With PBEsol, we obtain for the (110) surface of MgO [Fm-3m] (13.4 Å film) an average nearest-neighbor distance of 2.059 angstrom, a film thickness (nucleus to nucleus) of 11.83 angstrom and a shortest nearest-neighbor distance of 2.006 angstrom. Calculations on a neutral vacancy on the N sublattice (site 1 of 6) in Al2InN3 [Cm] (36-atom cell, μi = μi(pure element)) with PET-OMat-S+D3(BJ) (machine-learned potential) yield an energy of formation of 2.30 eV. Calculations on ordered Hf0.5Zr0.5O2(010) surface [P2_1/m] (film thickness 7.1 Å) with PBEsol yield an average nearest-neighbor distance of 2.008 angstrom, a film thickness (nucleus to nucleus) of 5.667 angstrom and a shortest nearest-neighbor distance of 1.990 angstrom. Calculations on a neutral vacancy on the P sublattice in filled skutterudite Fe4LaP12 (calculated in a cell of 34 atoms) with r2SCAN yield an electronic DOS in a window of about ±0.4 eV centered on the Fermi energy of 0.176 states/eV per atom. Calculations on a neutral Ba vacancy in rhombohedral BaTiO3 [R3m] (under +1.2% of biaxial strain in the (0001) plane, 35-atom cell) with r2SCAN yield a total spin moment per cell of 2 μ_B and a largest single-site spin moment (m_max) of 0.132 μ_B. With PBEsol, we obtain for CSi3(11-20) surface [R3m] (film thickness 6.7 Å) a surface energy of 1.13 J m⁻². Calculations on a neutral vacancy on the Mo sublattice in MoP [P3m1] (biaxially strained by +1.2% in the (0001) plane, cell of 36 atoms) with AM05 yield an electronic DOS in a window of about ±0.4 eV centered on the Fermi energy of 0.415 states/eV per atom. Calculations on the (010) surface of GeSiO4 [Pc] (14.1 Å film) with PBE (remark: doubtful: it includes the strain energy of another functional's geometry) yield a surface energy of 1.36 J m⁻².